Q: What does HSE06-D3(BJ)//r2SCAN+rVV10 with a ωB97M-V cluster correction give for the etch step (*Ge)2(*GeH)Ge(CH3) + H2O(g) → (*Ge)2Ge(CH3)(OH) + *GeH2 (H2O breaking the Ge-Ge dimer bond) on dimerized Ge(100)-(2×1) with one terminal Ge-H bond per dimer atom (1.28 nm² slab model) (remark: not checked against measurements)?
A: The energy change on adsorption of the intact reactant (negative if bound) is -0.19 eV and the reaction energy from separated reactants to product is 0.02 eV.

Task: estimate the RPBE result for Al diffusion along the coincidence interface of Mo(110) with Ta-terminated WC-type TaN(0001) (matched at 15:14 surface cells, rotated by 0.4°, TaN strained by 1.4% and -0.7%) (remark: the same calculation in r2SCAN missed its lab check; an idealized interface).
Answer: Em of the substitutional Al–Mo vacancy pair along [-111] 1.73 eV and Em of the substitutional Al–Mo vacancy pair along [1-12] 1.42 eV

Task: estimate the hybrid DFT (HSE06) result for a silicon monovacancy near the interface of HfO₂ with the (001) face of silicon (d = 3.1 Å into Si, interface 1: upper Si(001)/HfO₂) (remark: one site in one model; a metastable level; this method missed its lab check).
Answer: thermodynamic transition level ε(-1/-2) relative to the Si valence band maximum 0.94 eV

Q: What does DFT (r2SCAN) give for O on As's site next to Si on As's site in zinc-blende GaAs (space group F-43m) (charge 0, Cs symmetry, local vibrational mode: the highest of 6)?
A: The ω_harm is 415 cm-1, the harmonic wavenumber for a supercell of 64 lattice sites with single-k-point sampling is 419 cm-1 and the wavenumber ν̃ in the harmonic approximation (Si-30 replacing Si-28 on the defect's Si site) is 404 cm-1.

Q: What does DFT (r2SCAN) give for a zinc vacancy (VZn) in cubic zinc selenide (spin-polarized, total moment 0 μB at charge state 0 and 1 μB at charge state -1, not the lowest-energy structure but a metastable one at charge state -1) (remark: the spin is unsure; one vibration describes it poorly; one charge would lose its carrier to a band; from an extrapolated curve; such values missed their lab check)?
A: The Huang–Rhys factor in charge state 0, starting from the geometry of charge state -1 is 58.

Q: What does transition-state theory on RPBE//r2SCAN+rVV10 give for the reaction Ga-N-H* + BCl3 → Ga-N-BCl2* + HCl (next cycle's ligand exchange; following N-H* + GaMe3 → N-GaMe2* + CH4 and then N-GaMe2* + NH3 → N-GaMe(NH2)* + CH4 and then N-GaMe(NH2)* + NH3 → N-Ga(NH2)2* + CH4; the grafted Ga is bonded to one N and one NH2 of the surface) on β-Si₃N₄(0001) (NH₂: 6.0/nm², NH: 6.0/nm²) (lateral cell size 1.50 nm²) (remark: r2SCAN+rVV10 missed its lab check on barriers)?
A: The log10 of the rate constant (s⁻¹) for reaction from the adsorbed state at 100 °C is 1.3, the log10 of the rate constant (s⁻¹) for reaction from the adsorbed state at 200 °C is 3.8, the log10 of the rate constant (s⁻¹) for reaction from the adsorbed state at 300 °C is 5.5 and the log10 of the rate constant (s⁻¹) for reaction from the adsorbed state at 400 °C is 6.6.

Task: estimate the rev-vdW-DF2 result for the transition state for diffusion of H into the stepped Rh(211) surface (the most weakly bound atom of an adsorbed layer of 15.5 H atoms/nm² (11 per cell), with the others left on the surface, between its most stable site up to 2.15 Å deep and that 2.15 to 4.3 Å deep).
Answer: H z-coordinate relative to the top atoms of the clean slab (positive towards vacuum) -2.71 Å, distance between H and the closest Rh atom 1.68 Å, distance from H to its nearest H neighbor in the adlayer 3.53 Å and Bader charge of the hydrogen atom -0.10 e

Task: estimate the optB88-vdW//rev-vdW-DF2 result for the reaction CCHCHC* → CHCHC* + C* on Pt(111) (remark: the same calculation in rev-vdW-DF2 missed its lab check).
Answer: intrinsic activation energy of the surface step, from the adsorbed reactant 1.83 eV

Task: estimate the DFT (r2SCAN) result for an O atom (bonded to 2 In and 2 Ga; to 2 In and 1 Ga without the defect; 3.44 Å from the defect) at an O vacancy with one H 3.9 Å away (charge -1; as H on metal; the missing O was bonded to 2 In and 1 Zn; the metals nearest to the vacant site are Ga at 1.1 Å, Zn at 1.8 Å, Zn at 2.0 Å, In at 3.3 Å and Zn at 3.4 Å) in non-crystalline In–Ga–Zn oxide with [In]:[Ga]:[Zn] = 3:1:1 (remark: such values missed their lab check; a learned potential made the glass; it may ionize in a larger cell; metals trap two of the electrons, and in HSE06 such forms are almost never as stable as charge +1).
Answer: nuclear quadrupole coupling constant C_Q of ¹⁷O 2.43 MHz and quadrupole asymmetry parameter η 0.86

Task: estimate the DFT (r2SCAN) result for substitutional Zn on the Sc site at the Σ5 (310)[001] symmetric tilt grain boundary in L1₂-ordered Al₃Sc (solute swapped for a Sc atom 1.9 Å from the plane of the boundary, one per 1.06 nm² of boundary area) (remark: not checked against measurements).
Answer: bulk-to-segregation-site energy difference for the solute, substitutional in bulk Al₃Sc as reference (negative = exothermic segregation) -0.67 eV

Task: estimate the r2SCAN ΔSCF on r2SCAN+rVV10 geometries result for a B atom (in a molecule with no bond to the surface; bonded to 3 O) of intact adsorbed B(OMe)3 on SiO₂(101) (α-cristobalite, single SiOH: 4.9 nm⁻²) (at a coverage of 0.61/nm²) (remark: not checked against measurements).
Answer: core-level B 1s binding-energy shift (relative to B bonded to 3 O in gaseous B(OMe)3) 0.81 eV, initial-state part of the B 1s shift (relative to B bonded to 3 O in gaseous B(OMe)3) 1.55 eV and final-state (screening) part of the B 1s shift (relative to B bonded to 3 O in gaseous B(OMe)3) -0.74 eV

Q: What does r2SCAN+rVV10 give for tetragonal SrTiO₃(001), SrO-ended, hydroxylated and restructured, bearing OH bridged between two Sr as well as lattice OH, with 6.6 HF nm⁻² adsorbed (A = 1.21 nm² per surface cell) (remark: a rebuilt layer, which a real surface needn't reach; from a provisional projection)?
A: The average F–Sr ICOHP of added F bonded to 2 Sr is -0.84 eV and the mean fluorine–strontium bond order (ICOBI) for added fluorine bound to 2 Sr is 0.09.

Task: estimate the LAK on r2SCAN geometries result for an O atom (bonded to 2 In and 1 Ga; 3.83 Å from the defect) at interstitial H (charge +1; as a hydroxyl; nearest metals Ga at 2.3 Å, Ga at 2.4 Å, In at 2.8 Å, Ga at 2.9 Å and In at 3.0 Å) in non-crystalline In–Ga–Zn oxide with [In]:[Ga]:[Zn] = 1:2:1 (remark: such values missed their lab check; a learned potential made the glass; includes a lasting rearrangement of the glass).
Answer: nuclear quadrupole coupling constant C_Q of ¹⁷O 4.97 MHz

Q: What does rev-vdW-DF2 give for SiHCl₂ adsorbed on Co-precovered (5.4 nm⁻²) Si-terminated CoSi₂(111) (lateral cell area: 1.12 nm²)?
A: The minimum bond length from adsorbed-species chlorine to surface cobalt is 2.33 Å, the minimum bond length from adsorbed-species silicon to surface cobalt is 2.24 Å, the minimum Si(ads)-Si(surf) bond distance is 2.79 Å, the minimum bond length from adsorbed-species hydrogen to surface cobalt is 1.61 Å, the chlorine–silicon bond length in the adsorbate is 2.22 Å and the silicon–hydrogen bond length in the adsorbate is 1.69 Å.

Q: What does RPBE//rev-vdW-DF2 give for SiH₃OCH(CH₃)₂ on the Si/Ti-terminated (0001) surface of Ti₅Si₃ (remark: the same calculation in rev-vdW-DF2 missed its lab check on binding energies; the program warned about an electronic state)?
A: The harmonic Gibbs free energy of adsorption at 10 Pa and 200 °C is -0.29 eV, the harmonic Gibbs free energy of adsorption at 10 Pa and 300 °C is 0.01 eV and the harmonic Gibbs free energy of adsorption at 10 Pa and 400 °C is 0.31 eV.

Task: estimate the DFT (r2SCAN) result for an added V atom in a-W₃₆Si₁₄N₅₀ (inserted into the largest voids, then relaxed, average over sites) (remark: a learned potential made the glass).
Answer: V Bader charge in the transition state for the lowest-barrier migration hop 1.44 e, volume of the Bader basin of V at the easiest hop's saddle 11.1 Å3, μ(V) at the saddle point, lowest-barrier hop 1.60 Bohr magnetons and nearest-neighbor distance of V at the saddle point of the lowest-barrier hop 1.96 Å

Q: What does HSE06 ΔSCF on r2SCAN geometries give for a Zn atom (neighbours O at 1.83, 1.89 and 1.94 Å; nearest metal Zn at 2.65 Å; 2.32 Å from the defect) at an O vacancy (charge +2; the missing O was bonded to 2 In and 2 Zn; nearest metals Zn at 2.3 Å, Zn at 2.4 Å, In at 2.4 Å, In at 2.7 Å and Zn at 2.9 Å) in amorphous In-Zn oxide (In:Zn = 1:5) (remark: not checked against measurements; a learned potential made the glass; without the cell's charged background, about 0.2 eV higher per unit of positive charge)?
A: The Zn 2p XPS binding energy shift vs. the mean over Zn atoms in the defect-free film is 0.56 eV.

Task: estimate the r2SCAN on r2SCAN+rVV10 geometries result for a surface Co atom (bonded to 9 Co, and to S of the adsorbate; 0.1 Å above the adsorbate-free surface's top heavy atom; one of 3 alike) beside reacted SOCl2 (split into S (on Co), O (on Co) and 2 × Cl (on Co)) on clean Co(0001) (at a coverage of 1.19/nm²) (remark: other products may be lower).
Answer: Bader effective charge of cobalt in the ground state 0.14 e, Bader charge on Co in the core-hole state, including the charge of the hole 0.00 e, local spin magnetic moment on Co in the ground state 1.78 Bohr magnetons, Co local magnetic moment (spin part, with core hole) 0.45 Bohr magnetons and range of initial-state Co 2p3/2 core-level shifts among like atoms (max − min) 0.06 eV

Task: estimate the ωB97M-V//ωB97X-D3(BJ) result for the gas-phase dissociation P(SMe)3⁺ → P(SMe)2⁺ + SMe (remark: not checked against measurements).
Answer: reaction energy for dissociation at 0 K 1.50 eV

Q: What does PBE0-D3(BJ)//ωB97X-D3(BJ) give for the gas-phase abstraction Al(CH3CH(CH3)O)(CH3)2 + H → Al(CH3CH(CH3)O)(CH2)(CH3) + H2 (remark: the same calculation in ωB97M-V missed its lab check on activation energies)?
A: The Δ‡H at 298 K (doublet PES, referenced to separated reactants) is 18.1 kJ/mol.

Q: What does r2SCAN+rVV10 give for the band of the symmetric Hf-N stretch of NH2 bonded to Hf (one mode per cell) at the reacting site after the step N-H* + N-Hf(NH2)3* → (N)2Hf(NH2)2* + NH3 (earlier: HfCl4 binds at N-H and loses Cl as HCl, then NH3 replaces the grafted group's Cl with NH2, releasing HCl (three times)) on AlN(10-10), with one NH2 on each top Al and one H on each top N (0.9 nm² cell) (remark: the product may have lower forms)?
A: The mean bond length ⟨r⟩ of the stretching bonds is 2.066 Å and the longitudinal Cartesian force constant between the bonded atoms is 15.4 eV/Å².

Q: What does LC-ωPBE-D3(BJ)/SMD//B3LYP-D4 give for the aqueous cleavage of the Si-N bond of SiF3-NHSiF3 (a cluster model of silicon nitride) by HF2⁻ (3 further explicit waters, etchant at 1 mol/L, associative path) (remark: this method missed its lab check; ωB97M-V's Si-N barriers are far below those from measured etch rates)?
A: The ΔG‡(25 °C, largest rise from reactants or any earlier minimum) is 37.7 kJ/mol and the log10 of the reaction rate per bond in 1/s from the Eyring equation at 25 °C with 1 M etchant is 6.2.

Task: estimate the RPBE ΔSCF on r2SCAN+rVV10 geometries result for a C atom (in a molecule with no bond to the surface; bonded to H, N and C; one of 2 alike) of intact adsorbed pyrrole on clean Cu(111) (at a coverage of 1.14/nm²) (remark: not checked against measurements; a charge-transfer final state, so the main line may lie higher).
Answer: core-level C 1s binding-energy shift (relative to C bonded to H, N and C in gaseous pyrrole, after adding the adsorbate-free surface's work function) -0.76 eV

Q: What does HISS + transition-state theory with a kT/h prefactor give for an O vacancy near the interface of HfO2/SiO2 on Si(110) (0.5 Å into the amorphous SiO2 from interface 1, the upper (110) face of Si against SiO2, total charge 0, reaction: Si-Si + HF → Si-F + H-Si) (remark: one path at one site in one model; not checked against measurements)?
A: The order of magnitude, log10(k/s⁻¹), of the forward rate with zero-point vibrational energy correction at 125 °C is 10.0, the order of magnitude, log10(k/s⁻¹), of the forward rate with zero-point vibrational energy correction at 400 °C is 11.4, the log10 of the reverse-reaction rate per second with zero-point vibrational energy correction, 125 °C is -21.5 and the log10 of the reverse-reaction rate per second with zero-point vibrational energy correction, 400 °C is -7.2.